Relaxed structures from a DFT study of EtOH adsorbed on fluorinated MgO(111), with 13.1 bridging F per nm²

They can include metastable forms and reference structures, such as a clean host or a free molecule. Learned potentials proposed many of the starting structures, and made any amorphous part.

A slab (C2F24H6Mg36O25), relaxed in r2SCAN+rVV10 with the first 24 atoms held:
93
Lattice="10.2758 0 0 -5.1379 8.8991 0 0 0 28" pbc="T T F"
F 3.424 0.003 5
F 8.561 0.003 5
F 0.855 1.486 5
F 5.992 1.486 5
F -1.715 2.969 5
F 3.424 2.969 5
F 0.855 4.452 5
F 5.992 4.452 5
F -1.714 5.936 5
F 3.424 5.936 5
F -4.283 7.419 5
F 0.855 7.419 5
Mg -0.002 0.003 5.961
Mg 5.136 0.003 5.961
Mg 2.567 1.486 5.961
Mg 7.705 1.486 5.961
Mg -0.002 2.969 5.961
Mg 5.136 2.969 5.961
Mg -2.571 4.452 5.961
Mg 2.567 4.452 5.961
Mg -0.002 5.936 5.961
Mg 5.136 5.936 5.961
Mg -2.571 7.419 5.961
Mg 2.567 7.419 5.961
O 1.711 0.003 7.176
O 6.849 0.004 7.178
O -0.859 1.486 7.177
O 4.28 1.486 7.177
O 1.712 2.969 7.175
O 6.849 2.969 7.18
O -0.859 4.452 7.178
O 4.28 4.452 7.177
O -3.427 5.935 7.178
O 1.711 5.936 7.176
O -0.859 7.418 7.175
O 4.279 7.42 7.175
Mg 3.424 0.002 8.383
Mg 8.561 0.004 8.386
Mg 0.854 1.487 8.384
Mg 5.995 1.492 8.396
Mg 3.425 2.97 8.384
Mg 8.556 2.97 8.398
Mg 5.995 4.448 8.398
Mg 0.854 4.452 8.385
Mg -1.716 5.934 8.389
Mg 3.424 5.937 8.384
Mg 0.853 7.419 8.384
Mg 5.992 7.417 8.386
O -0.001 0.002 9.598
O 2.566 1.486 9.597
O 7.705 1.486 9.609
O 0.004 2.969 9.593
O 5.135 2.969 9.606
O -2.571 4.452 9.612
O 2.566 4.453 9.597
O 0 5.936 9.599
O 5.133 5.941 9.595
O -2.571 7.42 9.6
O 2.567 7.419 9.598
O -0.005 8.897 9.593
Mg 1.712 0.002 10.81
Mg 6.85 0 10.806
Mg -0.853 1.481 10.805
Mg 4.273 1.485 10.799
Mg 1.708 2.969 10.809
Mg -0.854 4.457 10.812
Mg 4.273 4.454 10.803
Mg -3.427 5.938 10.818
Mg 1.71 5.937 10.81
Mg -0.858 7.421 10.812
Mg 4.28 7.417 10.813
Mg 6.853 2.971 10.893
F 3.423 0.005 11.777
F 8.562 0.001 11.779
F 0.859 1.484 11.777
F 5.966 1.454 11.764
F -1.667 2.965 11.769
F 3.42 2.968 11.778
F 0.86 4.454 11.777
F 5.963 4.48 11.768
F -1.71 5.941 11.777
F 3.419 5.936 11.776
F -4.285 7.424 11.777
F 0.855 7.42 11.778
O 6.912 3.01 13.99
H 4.904 3.086 14.022
H 5.546 0.67 14.146
H 7.638 2.627 14.491
C 5.698 2.752 14.692
C 5.523 1.289 15.043
H 4.569 1.128 15.551
H 5.646 3.373 15.597
H 6.316 0.953 15.716

A slab (C2F24H6Mg36O25), relaxed in r2SCAN+rVV10 with the first 24 atoms held:
93
Lattice="10.2758 0 0 -5.1379 8.8991 0 0 0 28" pbc="T T F"
F 3.424 0.003 5
F 8.561 0.003 5
F 0.855 1.486 5
F 5.992 1.486 5
F -1.715 2.969 5
F 3.424 2.969 5
F 0.855 4.452 5
F 5.992 4.452 5
F -1.714 5.936 5
F 3.424 5.936 5
F -4.283 7.419 5
F 0.855 7.419 5
Mg -0.002 0.003 5.961
Mg 5.136 0.003 5.961
Mg 2.567 1.486 5.961
Mg 7.705 1.486 5.961
Mg -0.002 2.969 5.961
Mg 5.136 2.969 5.961
Mg -2.571 4.452 5.961
Mg 2.567 4.452 5.961
Mg -0.002 5.936 5.961
Mg 5.136 5.936 5.961
Mg -2.571 7.419 5.961
Mg 2.567 7.419 5.961
O 1.711 0.002 7.177
O 6.849 0.003 7.178
O -0.858 1.486 7.177
O 4.28 1.486 7.177
O 1.71 2.969 7.177
O 6.849 2.969 7.177
O -0.858 4.452 7.176
O 4.279 4.452 7.177
O -3.427 5.935 7.177
O 1.711 5.936 7.176
O -0.858 7.419 7.177
O 4.28 7.419 7.177
Mg 3.423 0.003 8.389
Mg 8.562 0.002 8.391
Mg 0.855 1.485 8.389
Mg 5.992 1.485 8.388
Mg -1.714 2.968 8.387
Mg 3.424 2.969 8.388
Mg 0.855 4.453 8.386
Mg 5.991 4.453 8.387
Mg -1.715 5.937 8.387
Mg 3.423 5.936 8.39
Mg -4.284 7.419 8.39
Mg 0.855 7.419 8.389
O -0.001 0.002 9.6
O 5.137 0.003 9.601
O 2.568 1.486 9.598
O 7.706 1.489 9.602
O -0.005 2.97 9.601
O 5.135 2.969 9.599
O -2.57 4.451 9.6
O 2.566 4.452 9.6
O -0.002 5.935 9.598
O 5.136 5.934 9.601
O -2.57 7.417 9.601
O 2.567 7.418 9.6
Mg 1.712 0.002 10.82
Mg 6.847 0.002 10.82
Mg -0.855 1.48 10.82
Mg 4.279 1.486 10.818
Mg 1.713 2.97 10.812
Mg 6.844 2.969 10.805
Mg -0.857 4.456 10.803
Mg 4.28 4.453 10.817
Mg -3.427 5.935 10.817
Mg 1.711 5.936 10.817
Mg -0.859 7.419 10.817
Mg 4.279 7.419 10.823
F 3.425 0.002 11.776
F 8.557 0.004 11.771
F 0.86 1.49 11.767
F 5.995 1.491 11.776
F 3.423 2.97 11.777
F 8.557 2.975 11.786
F 5.995 4.449 11.775
F 0.849 4.451 11.774
F -1.712 5.93 11.776
F 3.422 5.933 11.777
F -4.281 7.416 11.775
F 0.852 7.416 11.776
H 8.869 2.423 13.775
H 0.938 2.868 14.008
H -0.768 4.713 14.178
O -0.894 1.997 14.469
C 0.178 2.873 14.802
C -0.291 4.29 15.066
H 0.551 4.936 15.325
H 0.638 2.445 15.694
H -1.012 4.311 15.885

A slab (C2F24H6Mg36O25), relaxed in r2SCAN+rVV10 with the first 24 atoms held:
93
Lattice="10.2758 0 0 -5.1379 8.8991 0 0 0 28" pbc="T T F"
F 3.424 0.003 5
F 8.561 0.003 5
F 0.855 1.486 5
F 5.992 1.486 5
F -1.715 2.969 5
F 3.424 2.969 5
F 0.855 4.452 5
F 5.992 4.452 5
F -1.714 5.936 5
F 3.424 5.936 5
F -4.283 7.419 5
F 0.855 7.419 5
Mg -0.002 0.003 5.961
Mg 5.136 0.003 5.961
Mg 2.567 1.486 5.961
Mg 7.705 1.486 5.961
Mg -0.002 2.969 5.961
Mg 5.136 2.969 5.961
Mg -2.571 4.452 5.961
Mg 2.567 4.452 5.961
Mg -0.002 5.936 5.961
Mg 5.136 5.936 5.961
Mg -2.571 7.419 5.961
Mg 2.567 7.419 5.961
O 1.711 0.003 7.176
O 6.849 0.004 7.178
O -0.859 1.486 7.177
O 4.28 1.486 7.178
O 1.711 2.969 7.176
O 6.849 2.969 7.179
O -0.859 4.452 7.177
O 4.28 4.452 7.177
O -3.427 5.935 7.177
O 1.711 5.936 7.176
O -0.858 7.418 7.176
O 4.279 7.42 7.175
Mg 3.425 0.003 8.388
Mg 8.56 0.003 8.387
Mg 0.855 1.486 8.385
Mg 5.994 1.488 8.396
Mg 3.425 2.968 8.388
Mg 8.557 2.969 8.392
Mg 5.994 4.449 8.393
Mg 0.855 4.452 8.385
Mg -1.714 5.935 8.386
Mg 3.424 5.936 8.386
Mg 0.854 7.42 8.387
Mg 5.991 7.419 8.385
O -0.001 0.002 9.598
O 2.566 1.486 9.6
O 7.707 1.488 9.607
O 0 2.969 9.596
O 5.135 2.97 9.605
O -2.569 4.45 9.606
O 2.565 4.453 9.598
O -0.002 5.935 9.598
O 5.134 5.94 9.593
O -2.571 7.418 9.598
O 2.567 7.418 9.6
O -0.004 8.898 9.597
Mg 1.711 0.003 10.813
Mg -0.855 1.481 10.804
Mg 4.278 1.485 10.819
Mg 1.71 2.969 10.813
Mg -0.855 4.456 10.803
Mg 4.276 4.453 10.807
Mg -3.426 5.941 10.804
Mg 1.711 5.934 10.813
Mg -0.857 7.419 10.815
Mg 4.28 7.417 10.814
Mg 1.712 8.898 10.816
Mg 6.845 2.968 10.865
F 3.419 -0.001 11.776
F 8.566 0.003 11.777
F 0.853 1.486 11.776
F 5.983 1.463 11.765
F -1.683 2.969 11.784
F 3.419 2.973 11.776
F 0.853 4.452 11.776
F 5.981 4.481 11.761
F -1.715 5.932 11.779
F 3.422 5.935 11.776
F -4.282 7.419 11.777
F 0.854 7.412 11.776
H 7.88 2.98 13.99
O 6.933 3.028 14.145
H 4.622 4.285 14.054
H 6.98 5.109 14.142
C 6.647 4.277 14.776
C 5.157 4.352 15.002
H 4.891 5.294 15.483
H 4.827 3.53 15.639
H 7.181 4.35 15.732

A slab (C2F24H6Mg36O25), relaxed in r2SCAN+rVV10 with the first 24 atoms held:
93
Lattice="10.2758 0 0 -5.1379 8.8991 0 0 0 28" pbc="T T F"
F 3.424 0.003 5
F 8.561 0.003 5
F 0.855 1.486 5
F 5.992 1.486 5
F -1.715 2.969 5
F 3.424 2.969 5
F 0.855 4.452 5
F 5.992 4.452 5
F -1.714 5.936 5
F 3.424 5.936 5
F -4.283 7.419 5
F 0.855 7.419 5
Mg -0.002 0.003 5.961
Mg 5.136 0.003 5.961
Mg 2.567 1.486 5.961
Mg 7.705 1.486 5.961
Mg -0.002 2.969 5.961
Mg 5.136 2.969 5.961
Mg -2.571 4.452 5.961
Mg 2.567 4.452 5.961
Mg -0.002 5.936 5.961
Mg 5.136 5.936 5.961
Mg -2.571 7.419 5.961
Mg 2.567 7.419 5.961
O 1.711 0.003 7.176
O 6.849 0.003 7.177
O -0.858 1.486 7.176
O 4.28 1.486 7.177
O 1.71 2.969 7.177
O 6.849 2.969 7.177
O -0.858 4.452 7.176
O 4.279 4.453 7.177
O -3.427 5.935 7.177
O 1.711 5.936 7.177
O -0.858 7.419 7.177
O 4.28 7.419 7.177
Mg 3.424 0.003 8.39
Mg 8.56 0.002 8.389
Mg 0.856 1.485 8.386
Mg 5.992 1.485 8.389
Mg -1.715 2.969 8.385
Mg 3.424 2.969 8.389
Mg 0.855 4.453 8.387
Mg 5.991 4.453 8.387
Mg -1.714 5.937 8.388
Mg 3.423 5.936 8.389
Mg -4.283 7.419 8.388
Mg 0.855 7.42 8.391
O 0 0.002 9.596
O 5.136 0.003 9.602
O 2.567 1.486 9.6
O 7.707 1.489 9.6
O -0.004 2.97 9.6
O 5.135 2.97 9.598
O -2.569 4.451 9.6
O 2.566 4.452 9.6
O -0.002 5.935 9.599
O 5.137 5.935 9.6
O -2.57 7.418 9.6
O 2.567 7.419 9.601
Mg 1.711 0.003 10.815
Mg 6.849 0.004 10.829
Mg -0.857 1.482 10.804
Mg 4.28 1.486 10.82
Mg 1.712 2.97 10.814
Mg 6.845 2.97 10.806
Mg -0.857 4.456 10.808
Mg 4.28 4.452 10.819
Mg -3.427 5.936 10.817
Mg 1.712 5.936 10.818
Mg -0.858 7.419 10.819
Mg 4.28 7.417 10.816
F 3.421 0.003 11.776
F 8.569 0.004 11.767
F 0.852 1.488 11.772
F 5.994 1.494 11.772
F -1.714 2.97 11.787
F 3.421 2.97 11.776
F 0.851 4.45 11.776
F 5.997 4.45 11.775
F -1.714 5.931 11.776
F 3.424 5.934 11.775
F -4.283 7.42 11.776
F 0.853 7.415 11.776
H 8.254 2.331 13.786
H 9.882 0.602 14.002
H 0.284 3.03 14.058
O 8.207 1.72 14.527
C 9.534 1.277 14.796
C 0.231 2.427 14.969
H 1.237 2.057 15.178
H 9.465 0.69 15.713
H -0.081 3.075 15.789
